Relaxed structures from a DFT study of these cases:
- (1-ethyl-1,4-cyclohexadiene)(ethylbenzene)ruthenium adsorbed on Si(100)-(2×1), with one Cl on each dimer atom
- the reaction Ru(PhEt)(Et-chd) → Ru(PhEt)* + Et-chd (Ru(PhEt)(Et-chd) = (1-ethyl-1,4-cyclohexadiene)(ethylbenzene)ruthenium) on Si(100)-(2×1), with one Cl on each dimer atom

They can include metastable forms and reference structures, such as a clean host or a free molecule. Learned potentials proposed many of the starting structures, and made any amorphous part.

A slab (C16Cl8H38RuSi56), relaxed in r2SCAN+rVV10 with the first 32 atoms held:
119
Lattice="10.8715 0 0 0 10.8715 0 0 0 32.5" pbc="T T F"
H 0.805 0.805 6.004
H 6.24 0.804 6
H 1.913 1.913 6.004
H 7.35 1.914 6
H 3.523 3.523 6.004
H 8.958 3.522 6
H 4.63 4.63 6.004
H 10.068 4.632 6
H 0.804 6.24 6
H 6.241 6.241 6.004
H 7.348 7.348 6.004
H 1.914 7.35 6
H 3.522 8.958 6
H 8.959 8.959 6.004
H 4.632 10.068 6
H 10.066 10.066 6.004
Si 0 0 6.927
Si 5.436 0 6.927
Si 2.718 2.718 6.927
Si 8.154 2.718 6.927
Si 0 5.436 6.927
Si 5.436 5.436 6.927
Si 2.718 8.154 6.927
Si 8.154 8.154 6.927
Si 4.077 1.359 8.286
Si 9.513 1.359 8.286
Si 1.359 4.077 8.286
Si 6.795 4.077 8.286
Si 4.077 6.795 8.286
Si 9.513 6.795 8.286
Si 1.359 9.513 8.286
Si 6.795 9.513 8.286
Si 8.131 0.022 9.643
Si 5.457 2.697 9.641
Si 10.85 2.74 9.642
Si 8.174 5.415 9.642
Si 2.698 5.457 9.643
Si 0.022 8.133 9.64
Si 5.416 8.174 9.643
Si 2.74 10.849 9.641
Si 1.36 1.359 10.919
Si 4.08 4.078 10.924
Si 6.795 6.794 10.926
Si 9.512 9.511 10.919
Si 6.793 1.361 11.075
Si 9.51 4.077 11.074
Si 1.359 6.797 11.073
Si 4.079 9.514 11.075
Si 10.87 0 12.233
Si 2.722 2.714 12.236
Si 5.438 5.435 12.248
Si 8.156 8.154 12.242
Si 5.436 0.002 12.472
Si 8.149 2.72 12.472
Si 10.869 5.439 12.464
Si 2.72 8.155 12.467
Si 9.573 1.29 13.712
Si 4.011 1.425 13.726
Si 1.424 4.013 13.703
Si 6.73 4.143 13.734
Si 4.142 6.733 13.722
Si 9.446 6.858 13.723
Si 6.865 9.45 13.719
Si 1.295 9.582 13.712
Si 2.203 0.512 14.924
Si 0.497 2.22 14.906
Si 4.925 3.225 14.936
Si 3.215 4.93 14.917
Si 7.648 5.947 14.94
Si 5.94 7.657 14.925
Si 10.375 8.658 14.918
Si 8.663 10.366 14.933
Cl 10.845 2.731 16.838
Cl 2.67 0.03 16.876
Cl 5.395 2.743 16.888
Cl 2.691 5.408 16.856
Cl 8.139 5.476 16.89
Cl 0.046 8.154 16.85
Cl 5.438 8.174 16.857
Cl 8.177 10.861 16.876
H 3.137 7.671 18.605
H 0.461 5.373 18.692
H 4.618 5.692 18.939
H 1.729 3.309 19.119
H 4.272 10.494 19.329
H 10.686 7.628 19.544
C 3.539 7.445 19.588
H 1.919 9.562 19.595
C 4.646 6.423 19.748
H 10.271 2.518 19.751
C 0.499 5.578 19.756
H 5.661 6.858 19.764
H 3.141 0.834 19.94
H 0.606 1.237 19.906
C 1.409 3.24 20.162
C 0.128 6.863 20.242
C 3.631 10.758 20.173
C 0.29 2.205 20.3
C 2.608 9.648 20.442
C 0.981 4.595 20.642
H 2.279 2.918 20.741
C 3.298 8.333 20.66
H 4.274 0.043 21.042
Ru 2.179 6.485 20.987
C 4.221 5.795 21.057
H 4.368 4.733 21.226
H 0.007 2.075 21.347
H 2.007 9.913 21.319
C 0.104 7.135 21.635
H 5.236 8.448 21.72
C 4.184 8.15 21.881
C 1.062 4.925 22.029
H 10.651 8.104 21.993
C 3.988 6.673 22.14
C 0.575 6.164 22.531
H 1.484 4.199 22.715
H 3.798 8.742 22.714
H 3.956 6.299 23.158
H 0.614 6.369 23.594

A slab (C16Cl8H38RuSi56), relaxed in r2SCAN+rVV10 with the first 32 atoms held:
119
Lattice="10.8715 0 0 0 10.8715 0 0 0 32.5" pbc="T T F"
H 0.805 0.805 6.004
H 6.24 0.804 6
H 1.913 1.913 6.004
H 7.35 1.914 6
H 3.523 3.523 6.004
H 8.958 3.522 6
H 4.63 4.63 6.004
H 10.068 4.632 6
H 0.804 6.24 6
H 6.241 6.241 6.004
H 7.348 7.348 6.004
H 1.914 7.35 6
H 3.522 8.958 6
H 8.959 8.959 6.004
H 4.632 10.068 6
H 10.066 10.066 6.004
Si 0 0 6.927
Si 5.436 0 6.927
Si 2.718 2.718 6.927
Si 8.154 2.718 6.927
Si 0 5.436 6.927
Si 5.436 5.436 6.927
Si 2.718 8.154 6.927
Si 8.154 8.154 6.927
Si 4.077 1.359 8.286
Si 9.513 1.359 8.286
Si 1.359 4.077 8.286
Si 6.795 4.077 8.286
Si 4.077 6.795 8.286
Si 9.513 6.795 8.286
Si 1.359 9.513 8.286
Si 6.795 9.513 8.286
Si 8.132 0.021 9.641
Si 5.456 2.698 9.643
Si 10.85 2.741 9.641
Si 8.175 5.414 9.642
Si 2.697 5.457 9.642
Si 0.022 8.132 9.643
Si 5.415 8.175 9.641
Si 2.739 10.851 9.642
Si 1.361 1.363 10.92
Si 4.075 4.078 10.925
Si 6.792 6.792 10.921
Si 9.512 9.513 10.922
Si 6.795 1.359 11.074
Si 9.513 4.077 11.074
Si 1.36 6.793 11.075
Si 4.078 9.512 11.073
Si 0.001 0.006 12.233
Si 2.717 2.72 12.245
Si 5.433 5.437 12.244
Si 8.153 8.15 12.236
Si 5.435 0 12.468
Si 8.153 2.719 12.468
Si 0.003 5.433 12.471
Si 2.722 8.152 12.468
Si 9.581 1.297 13.717
Si 4.014 1.426 13.722
Si 1.423 4.01 13.73
Si 6.727 4.141 13.719
Si 4.141 6.729 13.73
Si 9.448 6.857 13.715
Si 6.858 9.443 13.713
Si 1.298 9.584 13.705
Si 2.216 0.503 14.924
Si 0.506 2.207 14.934
Si 4.934 3.221 14.935
Si 3.222 4.929 14.937
Si 7.651 5.936 14.922
Si 5.946 7.647 14.931
Si 10.372 8.664 14.902
Si 8.658 10.365 14.908
Cl 0.029 8.184 16.84
Cl 8.142 10.863 16.845
Cl 2.712 0.008 16.864
Cl 0.018 2.672 16.889
Cl 5.439 2.723 16.872
Cl 2.72 5.42 16.881
Cl 8.143 5.427 16.864
Cl 5.465 8.139 16.88
H 10.038 6.53 18.765
H 10.199 10.146 18.753
H 7.918 7.813 19.08
H 8.878 1.936 19.195
H 1.677 9.605 19.328
H 7.859 10.551 19.638
H 7.238 2.096 19.837
H 10.768 3.788 19.812
H 1.309 5.872 19.754
C 9.677 6.736 19.764
C 10.537 10.214 19.781
C 8.46 7.453 19.947
C 8.25 1.76 20.072
C 1.145 10.164 20.099
H 1.623 0.285 20.18
C 8.268 0.278 20.458
H 1.508 3.486 20.469
C 0.579 4.035 20.627
C 0.834 5.543 20.682
C 9.656 10.674 20.782
H 8.63 2.384 20.885
C 10.429 6.308 20.875
Ru 10.023 8.541 21.076
C 7.937 7.661 21.247
H 7.614 0.119 21.322
H 6.999 8.187 21.374
C 1.109 9.379 21.394
H 1.524 5.777 21.497
H 0.127 3.683 21.557
H 1.905 8.681 21.631
H 0.037 1.145 22.013
C 10.305 0.223 22.09
C 9.957 6.64 22.175
C 8.696 7.28 22.366
C 0.239 9.852 22.402
H 9.541 0.39 22.852
H 10.562 6.381 23.037
H 8.338 7.483 23.368
H 0.35 9.521 23.43

A slab (C16Cl8H38RuSi56), relaxed in r2SCAN+rVV10 with the first 32 atoms held:
119
Lattice="10.8715 0 0 0 10.8715 0 0 0 32.5" pbc="T T F"
H 0.805 0.805 6.004
H 6.24 0.804 6
H 1.913 1.913 6.004
H 7.35 1.914 6
H 3.523 3.523 6.004
H 8.958 3.522 6
H 4.63 4.63 6.004
H 10.068 4.632 6
H 0.804 6.24 6
H 6.241 6.241 6.004
H 7.348 7.348 6.004
H 1.914 7.35 6
H 3.522 8.958 6
H 8.959 8.959 6.004
H 4.632 10.068 6
H 10.066 10.066 6.004
Si 0 0 6.927
Si 5.436 0 6.927
Si 2.718 2.718 6.927
Si 8.154 2.718 6.927
Si 0 5.436 6.927
Si 5.436 5.436 6.927
Si 2.718 8.154 6.927
Si 8.154 8.154 6.927
Si 4.077 1.359 8.286
Si 9.513 1.359 8.286
Si 1.359 4.077 8.286
Si 6.795 4.077 8.286
Si 4.077 6.795 8.286
Si 9.513 6.795 8.286
Si 1.359 9.513 8.286
Si 6.795 9.513 8.286
Si 8.132 0.022 9.642
Si 5.457 2.698 9.642
Si 10.85 2.739 9.643
Si 8.175 5.414 9.641
Si 2.697 5.457 9.643
Si 0.022 8.132 9.641
Si 5.415 8.175 9.642
Si 2.739 10.85 9.641
Si 1.361 1.36 10.921
Si 4.078 4.077 10.925
Si 6.794 6.791 10.922
Si 9.513 9.512 10.92
Si 6.795 1.362 11.074
Si 9.513 4.079 11.075
Si 1.359 6.794 11.076
Si 4.075 9.512 11.074
Si 0.003 -0.001 12.236
Si 2.718 2.718 12.243
Si 5.437 5.435 12.246
Si 8.156 8.15 12.236
Si 5.433 0.003 12.465
Si 8.152 2.722 12.47
Si 0 5.435 12.473
Si 2.718 8.153 12.47
Si 9.583 1.298 13.711
Si 4.012 1.425 13.722
Si 1.425 4.011 13.725
Si 6.729 4.142 13.73
Si 4.141 6.73 13.723
Si 9.447 6.86 13.723
Si 6.858 9.446 13.705
Si 1.293 9.576 13.719
Si 2.215 0.499 14.927
Si 0.508 2.209 14.928
Si 4.928 3.221 14.936
Si 3.222 4.933 14.933
Si 7.645 5.948 14.931
Si 5.938 7.657 14.924
Si 10.364 8.661 14.927
Si 8.658 10.368 14.9
Cl 8.14 0.005 16.834
Cl 0.009 2.699 16.872
Cl 5.41 2.718 16.883
Cl 2.728 5.432 16.873
Cl 8.136 5.468 16.881
Cl 5.449 8.18 16.86
Cl 10.837 8.186 16.879
Cl 2.711 10.864 16.864
H 8.034 2.67 18.08
H 5.953 10.798 18.585
H 4.003 1.364 19.126
H 9.394 0.941 19.246
C 8.116 2.686 19.158
H 6.75 4.346 19.421
H 7.912 9.506 19.417
C 5.678 0.102 19.62
H 6.128 7.739 19.668
C 8.885 1.702 19.824
C 4.34 0.734 19.949
C 7.388 3.621 19.911
H 3.537 0.005 20.16
H 7.704 7.15 20.209
C 6.911 7.873 20.417
C 7.453 9.305 20.39
Ru 6.851 1.581 20.71
C 6.375 10.317 20.659
C 4.738 1.582 21.136
H 8.245 9.401 21.142
C 9.033 1.723 21.239
H 4.275 2.55 21.295
C 7.479 3.589 21.333
H 6.485 7.633 21.394
H 9.661 0.983 21.718
H 6.887 4.282 21.92
C 8.346 2.684 22.009
C 5.69 10.32 22.016
H 4.784 9.69 22.064
C 5.43 0.929 22.183
H 6.38 9.959 22.782
H 5.502 1.386 23.166
C 8.455 2.746 23.509
H 9.233 3.477 23.764
H 8.029 0.662 23.891
H 9.751 1.05 23.946
H 7.519 3.158 23.897
C 8.755 1.419 24.193
H 8.708 1.53 25.277

A slab (C16Cl8H38RuSi56), relaxed in r2SCAN+rVV10 with the first 32 atoms held:
119
Lattice="10.8715 0 0 0 10.8715 0 0 0 32.5" pbc="T T F"
H 0.805 0.805 6.004
H 6.24 0.804 6
H 1.913 1.913 6.004
H 7.35 1.914 6
H 3.523 3.523 6.004
H 8.958 3.522 6
H 4.63 4.63 6.004
H 10.068 4.632 6
H 0.804 6.24 6
H 6.241 6.241 6.004
H 7.348 7.348 6.004
H 1.914 7.35 6
H 3.522 8.958 6
H 8.959 8.959 6.004
H 4.632 10.068 6
H 10.066 10.066 6.004
Si 0 0 6.927
Si 5.436 0 6.927
Si 2.718 2.718 6.927
Si 8.154 2.718 6.927
Si 0 5.436 6.927
Si 5.436 5.436 6.927
Si 2.718 8.154 6.927
Si 8.154 8.154 6.927
Si 4.077 1.359 8.286
Si 9.513 1.359 8.286
Si 1.359 4.077 8.286
Si 6.795 4.077 8.286
Si 4.077 6.795 8.286
Si 9.513 6.795 8.286
Si 1.359 9.513 8.286
Si 6.795 9.513 8.286
Si 8.132 0.022 9.64
Si 5.457 2.697 9.643
Si 10.852 2.739 9.641
Si 8.175 5.415 9.642
Si 2.697 5.456 9.64
Si 0.023 8.132 9.643
Si 5.413 8.176 9.641
Si 2.738 10.852 9.643
Si 1.361 1.363 10.926
Si 4.073 4.076 10.924
Si 6.791 6.794 10.919
Si 9.514 9.516 10.92
Si 6.795 1.356 11.074
Si 9.514 4.077 11.073
Si 1.364 6.794 11.075
Si 4.076 9.513 11.075
Si -0.001 0.004 12.24
Si 2.719 2.719 12.25
Si 5.429 5.438 12.238
Si 8.151 8.156 12.23
Si 5.433 0 12.471
Si 8.155 2.716 12.464
Si 0.008 5.432 12.467
Si 2.722 8.152 12.472
Si 9.58 1.3 13.723
Si 4.013 1.423 13.729
Si 1.427 4.013 13.733
Si 6.723 4.136 13.704
Si 4.146 6.729 13.73
Si 9.451 6.861 13.699
Si 6.859 9.444 13.716
Si 1.296 9.58 13.714
Si 2.214 0.498 14.932
Si 0.509 2.21 14.937
Si 4.934 3.224 14.934
Si 3.226 4.933 14.941
Si 7.661 5.926 14.894
Si 5.957 7.64 14.929
Si 10.357 8.666 14.9
Si 8.653 10.371 14.916
Cl 8.205 5.356 16.806
Cl 0.028 2.695 16.886
Cl 5.44 2.736 16.875
Cl 2.741 5.434 16.886
Cl 5.5 8.133 16.882
Cl 10.818 8.182 16.855
Cl 2.706 10.845 16.868
Cl 8.166 10.846 16.868
H 8.244 7.246 18.708
H 0.721 6.618 18.77
H 3.487 7.873 19.074
H 5.604 6.264 19.226
H 9.494 9.305 19.305
H 1.266 8.988 19.401
H 0.174 4.335 19.54
H 3.696 9.566 19.543
H 7.677 4.893 19.556
H 5.209 4.657 19.841
C 0.825 6.367 19.818
C 8.369 7.508 19.751
C 3.332 8.593 19.881
C 5.709 5.597 20.084
C 9.082 8.688 20.093
C 0.768 4.916 20.247
H 1.757 4.43 20.329
C 1.851 8.653 20.263
C 7.184 5.362 20.411
C 1.349 7.314 20.724
H 3.947 8.282 20.729
C 7.903 6.636 20.755
H 5.186 6.054 20.927
Ru 10.095 7.021 21.134
H 1.706 9.396 21.055
H 7.277 4.666 21.249
C 9.219 9.088 21.45
C 0.037 5.067 21.564
H 9.73 10.01 21.698
H 10.204 4.309 21.888
H 2.716 6.136 22.002
C 1.805 6.76 22.063
C 8.135 7.003 22.116
C 0.564 6.003 22.483
C 8.738 8.243 22.462
H 2.012 7.578 22.756
H 7.826 6.323 22.902
H 0.274 5.974 23.528
H 8.875 8.503 23.504

A slab (C16Cl8H38RuSi56), relaxed in r2SCAN+rVV10 with the first 32 atoms held:
119
Lattice="10.8715 0 0 0 10.8715 0 0 0 32.5" pbc="T T F"
H 0.805 0.805 6.004
H 6.24 0.804 6
H 1.913 1.913 6.004
H 7.35 1.914 6
H 3.523 3.523 6.004
H 8.958 3.522 6
H 4.63 4.63 6.004
H 10.068 4.632 6
H 0.804 6.24 6
H 6.241 6.241 6.004
H 7.348 7.348 6.004
H 1.914 7.35 6
H 3.522 8.958 6
H 8.959 8.959 6.004
H 4.632 10.068 6
H 10.066 10.066 6.004
Si 0 0 6.927
Si 5.436 0 6.927
Si 2.718 2.718 6.927
Si 8.154 2.718 6.927
Si 0 5.436 6.927
Si 5.436 5.436 6.927
Si 2.718 8.154 6.927
Si 8.154 8.154 6.927
Si 4.077 1.359 8.286
Si 9.513 1.359 8.286
Si 1.359 4.077 8.286
Si 6.795 4.077 8.286
Si 4.077 6.795 8.286
Si 9.513 6.795 8.286
Si 1.359 9.513 8.286
Si 6.795 9.513 8.286
Si 8.133 0.021 9.642
Si 5.458 2.696 9.641
Si 10.852 2.739 9.642
Si 8.175 5.415 9.642
Si 2.697 5.456 9.641
Si 0.021 8.133 9.642
Si 5.415 8.176 9.642
Si 2.74 10.85 9.642
Si 1.36 1.357 10.922
Si 4.078 4.076 10.921
Si 6.796 6.797 10.922
Si 9.511 9.512 10.923
Si 6.796 1.359 11.075
Si 9.513 4.077 11.074
Si 1.359 6.794 11.073
Si 4.078 9.513 11.075
Si 2.723 2.714 12.238
Si 5.436 5.437 12.238
Si 8.153 8.155 12.243
Si -0.001 10.87 12.239
Si 5.438 0 12.471
Si 8.155 2.719 12.468
Si 0 5.436 12.469
Si 2.717 8.153 12.467
Si 9.578 1.294 13.719
Si 4.016 1.424 13.723
Si 1.428 4.009 13.711
Si 6.73 4.144 13.715
Si 4.142 6.73 13.717
Si 9.448 6.862 13.721
Si 6.86 9.449 13.725
Si 1.292 9.575 13.717
Si 2.217 0.497 14.923
Si 0.514 2.208 14.915
Si 4.937 3.226 14.926
Si 3.223 4.929 14.916
Si 7.646 5.944 14.922
Si 5.937 7.65 14.928
Si 10.364 8.662 14.927
Si 8.658 10.372 14.931
Cl 8.17 0.004 16.872
Cl 0.041 2.712 16.863
Cl 5.451 2.746 16.867
Cl 2.705 5.409 16.857
Cl 8.131 5.453 16.87
Cl 5.44 8.133 16.873
Cl 10.847 8.161 16.873
Cl 2.701 10.858 16.863
H 2.721 2.719 18.287
H 10.725 5.386 18.39
H 9.305 3.54 18.93
H 1.632 6.967 19.141
C 2.945 2.574 19.343
H 3.679 1.75 19.413
H 3.901 4.621 19.361
C 0.05 5.52 19.447
H 0.814 1.886 19.638
H 8.135 4.469 19.83
C 9.054 3.878 19.938
C 1.04 6.431 19.874
C 3.404 3.871 19.969
C 1.671 2.339 20.125
H 8.02 2.034 20.364
C 10.147 4.801 20.41
C 8.778 2.67 20.823
Ru 1.462 4.395 20.777
H 9.682 2.075 20.964
C 1.334 6.573 21.245
H 6.231 4.186 21.296
C 3.502 3.931 21.378
C 1.765 2.392 21.533
H 4.38 5.873 21.453
H 2.146 7.217 21.557
H 8.404 2.957 21.807
C 10.408 5.005 21.784
H 3.853 1.833 21.99
C 3.132 2.66 22.123
C 4.357 4.961 22.058
H 0.978 1.985 22.158
C 0.588 5.848 22.215
C 5.785 4.445 22.258
H 9.849 4.442 22.521
H 6.418 5.195 22.737
H 5.795 3.548 22.881
H 3.924 5.229 23.028
H 3.056 2.863 23.194
H 0.794 5.97 23.27

A slab (C16Cl8H38RuSi56), relaxed in r2SCAN+rVV10 with the first 32 atoms held:
119
Lattice="10.8715 0 0 0 10.8715 0 0 0 32.5" pbc="T T F"
H 0.805 0.805 6.004
H 6.24 0.804 6
H 1.913 1.913 6.004
H 7.35 1.914 6
H 3.523 3.523 6.004
H 8.958 3.522 6
H 4.63 4.63 6.004
H 10.068 4.632 6
H 0.804 6.24 6
H 6.241 6.241 6.004
H 7.348 7.348 6.004
H 1.914 7.35 6
H 3.522 8.958 6
H 8.959 8.959 6.004
H 4.632 10.068 6
H 10.066 10.066 6.004
Si 0 0 6.927
Si 5.436 0 6.927
Si 2.718 2.718 6.927
Si 8.154 2.718 6.927
Si 0 5.436 6.927
Si 5.436 5.436 6.927
Si 2.718 8.154 6.927
Si 8.154 8.154 6.927
Si 4.077 1.359 8.286
Si 9.513 1.359 8.286
Si 1.359 4.077 8.286
Si 6.795 4.077 8.286
Si 4.077 6.795 8.286
Si 9.513 6.795 8.286
Si 1.359 9.513 8.286
Si 6.795 9.513 8.286
Si 8.132 0.023 9.642
Si 5.455 2.698 9.642
Si 10.851 2.74 9.643
Si 8.175 5.415 9.639
Si 2.697 5.457 9.643
Si 0.022 8.132 9.641
Si 5.413 8.176 9.643
Si 2.739 10.852 9.641
Si 1.362 1.361 10.924
Si 4.077 4.076 10.926
Si 6.794 6.793 10.919
Si 9.513 9.512 10.919
Si 6.791 1.36 11.075
Si 9.511 4.08 11.073
Si 1.36 6.797 11.075
Si 4.074 9.516 11.076
Si 2.719 2.718 12.248
Si 5.438 5.436 12.242
Si 8.151 8.154 12.233
Si 0.003 10.868 12.236
Si 5.429 0.004 12.472
Si 8.149 2.723 12.465
Si 0 5.438 12.468
Si 2.717 8.157 12.473
Si 9.576 1.296 13.701
Si 4.011 1.427 13.736
Si 1.422 4.017 13.722
Si 6.727 4.141 13.726
Si 4.146 6.733 13.719
Si 9.446 6.865 13.713
Si 6.854 9.444 13.71
Si 1.292 9.58 13.727
Si 2.205 0.51 14.937
Si 0.494 2.214 14.915
Si 4.927 3.231 14.943
Si 3.22 4.942 14.926
Si 7.654 5.942 14.921
Si 5.943 7.65 14.932
Si 10.354 8.667 14.924
Si 8.648 10.376 14.904
Cl 8.117 0.021 16.833
Cl 2.674 0.033 16.891
Cl 10.836 2.692 16.852
Cl 5.41 2.767 16.897
Cl 8.191 5.441 16.855
Cl 2.719 5.463 16.857
Cl 5.454 8.148 16.873
Cl 10.82 8.187 16.877
H 0.439 4.914 18.584
H 8.626 2.594 18.674
H 1.926 2.938 18.919
H 9.903 0.533 19.105
H 1.56 7.738 19.316
H 7.975 4.849 19.522
C 0.838 4.686 19.568
H 10.081 6.797 19.57
C 8.668 2.802 19.738
C 1.948 3.668 19.729
H 2.962 4.106 19.749
H 7.579 10.606 19.744
H 0.421 8.943 19.923
H 8.79 9.331 19.908
C 9.585 0.467 20.149
C 8.294 4.087 20.221
C 0.914 7.998 20.157
C 8.471 10.301 20.294
C 10.766 6.884 20.42
C 9.154 1.823 20.625
C 0.59 5.571 20.639
H 10.458 0.152 20.728
C 1.52 3.036 21.036
Ru 10.348 3.717 20.961
H 1.553 8.157 21.029
H 1.672 1.975 21.203
H 10.161 7.145 21.295
H 8.188 10.177 21.342
C 8.275 4.363 21.614
H 2.522 5.694 21.71
C 1.47 5.39 21.864
C 9.241 2.157 22.01
H 7.949 5.332 21.97
C 1.279 3.911 22.119
C 8.753 3.397 22.511
H 9.668 1.435 22.697
H 1.076 5.979 22.696
H 1.245 3.536 23.137
H 8.796 3.607 23.572

A slab (C16Cl8H38RuSi56, net moment 0.4 μB), relaxed in r2SCAN+rVV10 with the first 32 atoms held:
119
Lattice="10.8715 0 0 0 10.8715 0 0 0 32.5" pbc="T T F"
H 0.805 0.805 6.004
H 6.24 0.804 6
H 1.913 1.913 6.004
H 7.35 1.914 6
H 3.523 3.523 6.004
H 8.958 3.522 6
H 4.63 4.63 6.004
H 10.068 4.632 6
H 0.804 6.24 6
H 6.241 6.241 6.004
H 7.348 7.348 6.004
H 1.914 7.35 6
H 3.522 8.958 6
H 8.959 8.959 6.004
H 4.632 10.068 6
H 10.066 10.066 6.004
Si 0 0 6.927
Si 5.436 0 6.927
Si 2.718 2.718 6.927
Si 8.154 2.718 6.927
Si 0 5.436 6.927
Si 5.436 5.436 6.927
Si 2.718 8.154 6.927
Si 8.154 8.154 6.927
Si 4.077 1.359 8.286
Si 9.513 1.359 8.286
Si 1.359 4.077 8.286
Si 6.795 4.077 8.286
Si 4.077 6.795 8.286
Si 9.513 6.795 8.286
Si 1.359 9.513 8.286
Si 6.795 9.513 8.286
Si 8.131 0.022 9.643
Si 5.457 2.697 9.641
Si 10.85 2.74 9.642
Si 8.174 5.415 9.642
Si 2.698 5.457 9.643
Si 0.022 8.133 9.64
Si 5.416 8.174 9.643
Si 2.74 10.849 9.641
Si 1.36 1.359 10.919
Si 4.08 4.078 10.924
Si 6.795 6.794 10.926
Si 9.512 9.511 10.919
Si 6.792 1.361 11.075
Si 9.51 4.077 11.074
Si 1.359 6.797 11.073
Si 4.079 9.514 11.075
Si 10.87 0 12.233
Si 2.721 2.714 12.236
Si 5.438 5.435 12.247
Si 8.156 8.154 12.241
Si 5.436 0.002 12.472
Si 8.149 2.72 12.471
Si 10.868 5.439 12.464
Si 2.72 8.155 12.467
Si 9.573 1.29 13.711
Si 4.011 1.425 13.725
Si 1.424 4.013 13.702
Si 6.73 4.143 13.734
Si 4.142 6.732 13.721
Si 9.446 6.858 13.723
Si 6.864 9.45 13.719
Si 1.295 9.582 13.711
Si 2.203 0.512 14.922
Si 0.497 2.22 14.903
Si 4.925 3.225 14.934
Si 3.215 4.929 14.914
Si 7.648 5.947 14.938
Si 5.94 7.656 14.924
Si 10.374 8.658 14.917
Si 8.663 10.365 14.931
Cl 10.844 2.731 16.837
Cl 0.046 8.154 16.85
Cl 2.669 0.031 16.875
Cl 5.394 2.743 16.887
Cl 2.69 5.407 16.855
Cl 8.139 5.476 16.889
Cl 5.437 8.172 16.857
Cl 8.177 10.86 16.875
H 3.126 7.667 18.611
H 0.456 5.374 18.69
H 4.605 5.689 18.95
H 1.721 3.308 19.116
H 4.257 10.499 19.343
H 10.676 7.625 19.547
C 3.527 7.444 19.595
H 1.906 9.559 19.594
H 10.263 2.515 19.746
C 0.49 5.575 19.755
C 4.632 6.42 19.758
H 5.647 6.856 19.774
H 0.597 1.234 19.895
H 3.118 0.832 19.951
C 1.4 3.236 20.158
C 0.116 6.858 20.243
C 3.61 10.758 20.185
C 0.282 2.201 20.293
C 2.589 9.645 20.446
C 0.97 4.59 20.64
H 2.271 2.915 20.737
C 3.283 8.331 20.664
Ru 2.164 6.479 20.993
H 4.248 0.044 21.057
C 4.21 5.793 21.068
H 4.358 4.731 21.238
H -0.001 2.066 21.339
H 1.983 9.905 21.32
C 0.088 7.126 21.637
H 5.214 8.449 21.732
C 4.163 8.148 21.889
C 1.045 4.915 22.028
H 10.634 8.094 21.997
C 3.973 6.67 22.149
C 0.556 6.153 22.532
H 1.465 4.188 22.714
H 3.772 8.74 22.721
H 3.939 6.298 23.168
H 0.593 6.356 23.595

A slab (C8Cl8H26RuSi56, net moment 1 μB), relaxed in r2SCAN+rVV10 with the first 32 atoms held:
99
Lattice="10.8715 0 0 0 10.8715 0 0 0 32.5" pbc="T T F"
H 0.805 0.805 6.004
H 6.24 0.804 6
H 1.913 1.913 6.004
H 7.35 1.914 6
H 3.523 3.523 6.004
H 8.958 3.522 6
H 4.63 4.63 6.004
H 10.068 4.632 6
H 0.804 6.24 6
H 6.241 6.241 6.004
H 7.348 7.348 6.004
H 1.914 7.35 6
H 3.522 8.958 6
H 8.959 8.959 6.004
H 4.632 10.068 6
H 10.066 10.066 6.004
Si 0 0 6.927
Si 5.436 0 6.927
Si 2.718 2.718 6.927
Si 8.154 2.718 6.927
Si 0 5.436 6.927
Si 5.436 5.436 6.927
Si 2.718 8.154 6.927
Si 8.154 8.154 6.927
Si 4.077 1.359 8.286
Si 9.513 1.359 8.286
Si 1.359 4.077 8.286
Si 6.795 4.077 8.286
Si 4.077 6.795 8.286
Si 9.513 6.795 8.286
Si 1.359 9.513 8.286
Si 6.795 9.513 8.286
Si 8.136 0.018 9.642
Si 5.453 2.701 9.642
Si 10.853 2.738 9.637
Si 8.173 5.417 9.636
Si 2.7 5.454 9.642
Si 0.019 8.135 9.642
Si 5.416 8.173 9.637
Si 2.737 10.853 9.636
Si 1.369 1.368 10.92
Si 4.075 4.075 10.933
Si 6.785 6.785 10.919
Si 9.515 9.514 10.931
Si 6.794 1.359 11.066
Si 9.513 4.079 11.06
Si 1.359 6.794 11.068
Si 4.074 9.513 11.06
Si 0.011 0.007 12.218
Si 2.717 2.719 12.238
Si 5.433 5.434 12.232
Si 8.148 8.146 12.214
Si 5.421 0.006 12.448
Si 8.149 2.73 12.446
Si 0.006 5.425 12.453
Si 2.726 8.15 12.452
Si 9.6 1.328 13.68
Si 4.01 1.428 13.714
Si 1.426 4.009 13.718
Si 6.724 4.141 13.706
Si 4.139 6.722 13.709
Si 9.429 6.833 13.686
Si 6.825 9.425 13.676
Si 1.323 9.598 13.693
Si 8.67 10.353 14.735
Si 10.339 8.684 14.756
Si 2.216 0.516 14.906
Si 0.515 2.211 14.906
Si 4.927 3.229 14.892
Si 3.224 4.927 14.898
Si 7.638 5.938 14.89
Si 5.941 7.632 14.888
Cl 5.465 2.71 16.836
Cl 8.179 5.445 16.842
Cl 2.702 5.455 16.841
Cl 5.453 8.158 16.845
Cl 8.212 10.835 16.805
Cl 10.851 2.67 16.863
Cl 10.769 8.286 16.851
Cl 2.7 10.863 16.861
Ru 9.121 9.227 18.365
H 5.686 10.718 18.458
H 5.149 1.195 19.446
H 7.603 1.254 19.362
C 5.696 0.253 19.471
H 7.985 6.729 19.546
H 6.455 8.69 19.563
H 10.442 7.093 19.832
C 8.367 7.713 19.784
C 7.501 8.828 19.798
C 7.114 0.486 19.971
C 9.759 7.923 19.959
C 8.009 10.144 20.01
H 5.147 10.44 20.12
C 10.276 9.223 20.234
H 0.473 9.369 20.332
C 9.403 10.326 20.269
H 9.79 0.458 20.403
H 7.084 0.893 20.989
